When an In atom (bonded to 5 O; to 6 O without the defect; 2.44 Å from the defect) at an O vacancy (charge 0; the missing O was bonded to 2 In and 2 Zn; nearest metals Zn at 1.6 Å, In at 1.9 Å, In at 2.4 Å, Zn at 2.6 Å and Ga at 3.3 Å) in amorphous In-Ga-Zn oxide (In:Ga:Zn = 1:1:2) is calculated with LAK on r2SCAN geometries (remark: such values missed their lab check, which had only other elements; a learned potential made the glass), the nuclear quadrupole interaction constant C_Q(¹¹⁵In) is 136 MHz.
When a Ga atom (with a share of the trapped electrons; neighbours O at 1.84, 1.90 and 1.91 Å; nearest metal Ga at 2.43 Å; 4.59 Å from the defect) at an O vacancy holding one H (charge -1; as H on metal; the missing O was bonded to 2 In and 1 Ga; nearest metals In at 1.6 Å, Ga at 2.4 Å, In at 2.4 Å, Ga at 2.8 Å and Zn at 3.1 Å) in amorphous InGaZnO_x (In/Ga/Zn molar ratio 2/3/1) is calculated with LAK on r2SCAN geometries (remark: such values missed their lab check; a learned potential made the glass; metals trap two of the electrons, and in HSE06 such forms are almost never as stable as charge +1), the ⁷¹Ga QCC (C_Q) is -30.4 MHz and the η (EFG) is 0.22.
We ran DFT-r2SCAN on Zn<sub>2</sub>SnO<sub>4</sub> (P<sub>4122</sub>) with a 6.25% Ge fraction on the Sn sublattice (7.7×10²⁰ cm⁻³) (neutral dopants arranged periodically, fixed undoped r2SCAN cell, without spin-orbit interaction) (remark: the same calculation in HSE06 missed its lab check) and found that its calculated ΔE<sub>g</sub> on doping (host-like band edges) is -0.014 eV.
We ran DFT-r2SCAN on an oxygen vacancy close to the interface between amorphous SiO<sub>2</sub> and (-201) β-Ga<sub>2</sub>O<sub>3</sub> (1.0 Å into the β-Ga2O3 from interface 1, total charge +2, reaction: H in the O vacancy + H on a nearby anion → the vacancy + H2) (remark: one path at one site in one model; only H's modes are counted; not checked against measurements) and found that its ΔE<sub>ZPE</sub>‡ (forward, H) is -0.134 eV, its zero-point vibrational energy (ZPVE) correction to the forward barrier height, deuterium case is -0.095 eV, its zero-point energy correction to the reverse barrier for hydrogen is -0.007 eV, its ZPVE correction to the reverse reaction barrier with D is -0.005 eV, its ZPE(final state) − ZPE(initial state), H isotope is -0.127 eV and its reaction-energy shift from zero-point motion for ²H is -0.090 eV.
When bismuth incorporated on the tellurium sublattice (Bi<sub>Te</sub>) in zinc-blende ZnTe is calculated with DD-RSH-CAM (remark: this method missed its lab check on levels), the zero-phonon energy for electron capture at a centre of charge 0 is 2.05 eV, the reorganisation energy λ for electron capture by a centre of charge 0 is 0.32 eV, the mean energy of the phonons coupled to electron capture by a center of charge 0 is 20 meV, the lower bound on the HR factor for electron capture at charge 0 is 15.8, the classical barrier height E<sub>b</sub> for radiationless electron capture at defect charge 0 is 2.30 eV and the peak emission energy E<sub>em</sub> for electron capture at charge 0 (if radiative) is 1.72 eV.
When Ge on Al's site next to Hf on Al's site in alpha-Al2O3 (R-3c) (charge -1, spin 1/2, about C3 symmetry, nucleus: Hf with 6 O at 2.00 to 2.17 Å, part of the defect, 2.7 Å from the atom with the most spin) is calculated with DD-PBE0 on HSE06 geometries (remark: the isotropic part lacks core polarization), the A<sub>iso</sub>(¹⁷⁷Hf) is 73.2 MHz and the ¹⁷⁷Hf anisotropic hyperfine parameter b (A∥ = a + 2b) is 5.20 MHz.
We ran transition-state theory on RPBE with r2SCAN+rVV10's prefactor on a single Cr adatom at an A step (with a square microfacet) of Al(111) (remark: the same calculation in r2SCAN+rVV10 missed its lab check on barriers; only a scale, as the barrier is under 3 kT) and found that its terrace hopping rate per path at 25 °C is 1.3e+12 s⁻¹, its terrace hopping rate per path at 100 °C is 1.4e+12 s⁻¹, its terrace hopping rate per path at 250 °C is 1.6e+12 s⁻¹ and its terrace hopping rate per path at 400 °C is 1.7e+12 s⁻¹.
We ran DFT-HSE06 on N_O with an additional H near the a-SiO<sub>2</sub>/a-InGaZnO<sub>4</sub> interface, model 2 (3.5 Å into the a-InGaZnO<sub>4</sub> from interface 2) (remark: one site in one model; includes a wider rearrangement of the stack; not checked against measurements) and found that its binding energy (positive if bound) relative to interstitial H 5.0 Å into the amorphous InGaZnO<sub>4</sub>, Fermi level at mid-gap of amorphous InGaZnO<sub>4</sub> is 0.30 eV.
When the aluminum–aluminum complex (Al<sub>Si</sub>–Al<sub>Si</sub>) in 4H-carborundum (lowest formation energy configuration for each q) is calculated with DFT-HSE06 (remark: the pair may not be bound; not checked against measurements), the change in defect formation energy at -1.5% volumetric strain under hydrostatic deformation, charge state -2, Fermi level at the VBM is 170 meV, the change in defect formation energy at +1.5% volumetric strain under hydrostatic deformation, charge state -2, Fermi level at the VBM is -169 meV, the formation enthalpy change of the defect in charge state -2 with -2% equibiaxial strain in the (001) plane, Fermi energy at the valence-band edge is 264 meV, the formation enthalpy change of the defect in charge state -2 with +2% equibiaxial strain in the (001) plane, Fermi energy at the valence-band edge is -617 meV, the change in defect formation energy at -1% strain under uniaxial stress along [100] for charge state -2, most favorable orientation, Fermi level at the VBM is -54 meV and the change in defect formation energy at +1% strain under uniaxial stress along [100] for charge state -2, most favorable orientation, Fermi level at the VBM is -161 meV.
We ran HSE06 on r2SCAN+rVV10 geometries on monoclinic (P21/c) ZrO2 with Al on 12.5% of the cation sites and compensating vacancies on 3.12% of the O sites, with the dopants filling adjacent cation planes in turn, normal to the polar phase's c axis (stress-free, Zr28Al4O62 cell) (remark: not checked against measurements; the polar phase is strongly distorted; the monoclinic phase is strongly distorted) and found that its highest occupied state relative to that of the ferroelectric Pca2_1 phase (anion alignment) is -0.12 eV and its conduction-band-minimum shift from the polar Pca21 phase's value, anion-aligned is 0.03 eV.
We ran DFT-r2SCAN on Ti-site Bi in amorphous TiN (sample mean, one value per site) (remark: not checked against measurements; a learned potential made the glass) and found that its E<sub>sub</sub> with μ_Bi and μ_Ti set to the bulk elements is 5.95 eV.
We ran DFT-r2SCAN on a V_N–S pair near the SiO<sub>2</sub>/GaN heterointerface on the polar faces (1.3 Å into the GaN from its (0001) gallium-face interface with SiO<sub>2</sub> (interface 1)) (remark: one site in one model; the defect moves or rebonds away from this site; includes a wider rearrangement of the stack; a lower state of another sort isn't counted; its rebonding leaves an atom further out short of a bond; not checked against measurements) and found that its binding energy relative to an isolated S atom (positive if bound) with the Fermi level at the valence band maximum of GaN is 2.71 eV and its S binding energy E<sub>b</sub> (free-atom reference, positive if bound, E<sub>F</sub> at GaN midgap) is 5.07 eV.
When the reaction SiI* + H* → HI* + Si* on Si-terminated TaSi2(10-12) precovered with 7.9 Si per nm² (slab area 1.53 × 10⁻¹⁴ cm² per cell) is calculated with optB88-vdW//rev-vdW-DF2 (remark: the same calculation in rev-vdW-DF2 missed its lab check on clean surfaces' barriers; the surface itself rearranges; the top lies below the separated reactants or products), the E<sub>act</sub> vs. separately adsorbed reactants is 1.04 eV.
We ran LAK on r2SCAN geometries on a Ga atom (bonded to 5 O; 3.50 Å from the defect) at an O vacancy holding two H (charge +2; as one H on metal and a hydroxyl; the missing O was bonded to 3 Ga; nearest metals Ga at 1.7 Å, Ga at 2.1 Å, Ga at 2.9 Å, Ga at 3.3 Å and Ga at 3.4 Å) in amorphous Ga<sub>2</sub>O<sub>3</sub> (a-Ga<sub>2</sub>O<sub>3</sub>) (remark: such values missed their lab check; a learned potential made the glass) and found that its ⁷¹Ga QCC (C_Q) is 8.6 MHz.
We ran RPBE//r2SCAN+rVV10 on the reaction HF(g) → F(surface) + 1/2 H2(g) on initially bare Nb(110), after adsorbing 19.6 F per nm² (0.92 nm² cell) (remark: r2SCAN+rVV10 missed its lab check; a rebuilt layer, which a real surface needn't reach) and found that its mean ΔE<sub>rxn</sub> from zero up to this coverage is -1.30 eV.
When an O atom (bonded to 2 In and 1 Ga; to 2 In, 1 Ga and 1 Zn without the defect; 1.72 Å from the defect) at interstitial H (charge +1; as a hydroxyl; nearest metals In at 2.6 Å, Ga at 2.6 Å, In at 2.7 Å, In at 3.1 Å and In at 3.2 Å) in amorphous In-Ga-Zn oxide (In:Ga:Zn = 2:1:3) is calculated with LAK on r2SCAN geometries (remark: such values missed their lab check; a learned potential made the glass; includes a lasting rearrangement of the glass; the sign means little, as η is near 1), the ¹⁷O quadrupole coupling C_Q (eQV_zz/h) is -3.63 MHz.